First-principles data

The (101) face of ScFeSi [Pnma, orthorhombic] (top layer ScSi, then Sc) was studied in r²SCAN, where its outer atoms move out from slab middle (Sc) equals -0.07 Å and its outer atoms move out from slab middle (Si) equals -0.11 Å.
The (110) face of GdAl [Cmcm, orthorhombic] (top layer a half layer of Gd, then a half layer of Gd and Al) was studied in r²SCAN, where its outer atoms move out from slab middle (Gd) equals -0.22 Å.
The (100) face of MgSc2O4 [Fd-3m, cubic] (top layer a half layer of Mg, then Sc2O4) was studied in r²SCAN, where its outer atoms move out from slab middle (Mg) equals -1.02 Å.
The (112) face of CaZn2Ge2 [I4/mmm, tetragonal] (top layer Ge, then CaZn2) was studied in r²SCAN, where its outer atoms move out from slab middle (Ge) equals 0.03 Å.
Within r²SCAN, the (010) face of TiSnO4 [Cmmm, orthorhombic] (top layer O, then TiSnO2) is found to have an outer atoms move out from slab middle (O) of -0.01 Å.
The (001) face of CaV2O6·4H2O [P-1, triclinic] (top layer H, then H and O) was studied in r²SCAN, where its outer atoms move out from slab middle (H) equals 0.06 Å.
Within r²SCAN+rVV10, the (100) face of SiS2 [P21/c, monoclinic] (top layer S, then S and Si) is found to have an outer atoms move out from slab middle (S) of 0.03 Å.
Within r²SCAN+rVV10, the (101) face of C20H28N8Na2NiO6 [P-1, triclinic] (top layer 2 H, then C2NH2 (out of C4ONH5), NH2, C, H, C, NH2, C2OH3 (out of C4ONH5), C2N, C2OH and O) is found to have an outer atoms move out from slab middle (H) of 0.02 Å.
The (210) face of MnAlGe [Pnma, orthorhombic] (top layer MnAlGe, then MnAlGe) was studied in r²SCAN, where its outer atoms move out from slab middle (Mn) equals -0.07 Å and its outer atoms move out from slab middle (Al) equals 0.01 Å.
Within r²SCAN+rVV10, the (100) face of C14H14Cl2N4Pb [P2/c, monoclinic] (top layer a half layer of Cl, then a half layer of Pb, H, a half layer of Cl and C) is found to have an outer atoms move out from slab middle (Cl) of -0.43 Å.
The (10-1) surface of C3H4KN7O [P21] (ending in K (out of KH) over O, H (out of KH) and HN2) was studied in r²SCAN+rVV10, where its outer atoms move out from slab middle (K) equals -0.07 Å.
The (100) face of NdB4 [P4/mbm, tetragonal] (top layer NdB, then B) was studied in r²SCAN, where its outer atoms move out from slab middle (B) equals 0.00 Å and its outer atoms move out from slab middle (Nd) equals 0.03 Å.
Within r²SCAN, the (131) face of ScZr5N6 [C2/m, monoclinic] (top layer ScZr5N6, then ScZr5N6) is found to have an outer atoms move out from slab middle (Zr) of -0.11 Å, an outer atoms move out from slab middle (N) of 0.04 Å and an outer atoms move out from slab middle (Sc) of -0.06 Å.
The (10-14) face of CaFe2O(BO3)2 [R32, rhombohedral] (top layer O, then Fe) was studied in r²SCAN+U, where its outer atoms move out from slab middle (O) equals 0.14 Å.
The (101) face of L10 CoPt [P4/mmm, tetragonal] (top layer CoPt, then CoPt) was studied in r²SCAN, where its outer atoms move out from slab middle (Co) equals -0.09 Å and its outer atoms move out from slab middle (Pt) equals 0.00 Å.
The (001) face of Ni4Au2Si7 [C2/m, monoclinic] (top layer a half layer of Si, then Au) was studied in r²SCAN, where its outer atoms move out from slab middle (Si) equals -0.16 Å.
Within r²SCAN, the (100) face of YbCu [Pnma, orthorhombic] (top layer Yb, then Cu) is found to have an outer atoms move out from slab middle (Yb) of -0.13 Å.
Within r²SCAN+rVV10, the (010) surface of C12H8Ag2FeN8 [C2/c] (ending in half a plane of H over 2 C, 2 N, half a plane of H and 2 C) is found to have an outer atoms move out from slab middle (H) of 0.07 Å.
Within r²SCAN, the (112) face of scheelite-type LiScF4 (top layer F, then F and F) is found to have an outer atoms move out from slab middle (F) of -0.02 Å.
Within r²SCAN+rVV10, the (131) face of NiPSe3 [C2/m, monoclinic] (top layer P, then Ni2Se6) is found to have an outer atoms move out from slab middle (P) of 0.30 Å.
The (100) face of Zr3Al2 [P42/mnm, tetragonal] (top layer a half layer of Zr, then 2 Al) was studied in r²SCAN, where its outer atoms move out from slab middle (Zr) equals -0.32 Å.
The (023) face of SrAl2S4 [Cccm, orthorhombic] (top layer AlS, then S) was studied in r²SCAN, where its outer atoms move out from slab middle (Al) equals -1.13 Å and its outer atoms move out from slab middle (S) equals 0.05 Å.
The (101) face of Ca2MnO4 [I41/acd, tetragonal] (top layer O, then CaO and Mn) was studied in r²SCAN+U, where its outer atoms move out from slab middle (O) equals -0.04 Å.
Within r²SCAN, the (111) surface of Co2NbGa [Fm-3m] (ending in half a plane of Ga over Co) is found to have an outer atoms move out from slab middle (Ga) of -0.16 Å.
The (110) face of rock-salt EuS [Fm-3m, cubic] (top layer a half layer of EuS, then EuS) was studied in r²SCAN+rVV10, where its outer atoms move out from slab middle (Eu) equals -0.15 Å and its outer atoms move out from slab middle (S) equals -0.04 Å.
Within r²SCAN, the (010) face of double perovskite Ca2InNbO6 (top layer O, then O and Ca) is found to have an outer atoms move out from slab middle (O) of -0.26 Å.
The (-121) face of Tm2(C2O4)3·6H2O [P-1, triclinic] (top layer TmC2O6H5, then CO3H) was studied in r²SCAN+rVV10, where its outer atoms move out from slab middle (Tm) equals -1.42 Å.
Within r²SCAN, the (102) face of ordered Ba0.75Sr0.25F2 [I4/mmm, tetragonal] (top layer Ba3SrF8, then Ba3SrF8) is found to have an outer atoms move out from slab middle (F) of -0.06 Å, an outer atoms move out from slab middle (Sr) of -0.27 Å and an outer atoms move out from slab middle (Ba) of -0.10 Å.
The (010) face of Y6OsI10 [P-1, triclinic] (top layer I, then I and YI) was studied in r²SCAN+rVV10, where its outer atoms move out from slab middle (I) equals 0.03 Å.
The (001) face of VTe [P4/nmm, tetragonal] (top layer Te, then 2 V) was studied in r²SCAN+rVV10, where its outer atoms move out from slab middle (Te) equals 0.00 Å.
The (10-10) face of ZrRuSi [P-62m, hexagonal] (top layer Zr, then Si) was studied in r²SCAN, where its outer atoms move out from slab middle (Zr) equals -0.16 Å.
The (100) surface of Nb3Al2C [P4132] (ending in half a plane of NbC over Al) was studied in r²SCAN, where its outer atoms move out from slab middle (Nb) equals -0.29 Å and its outer atoms move out from slab middle (C) equals -0.86 Å.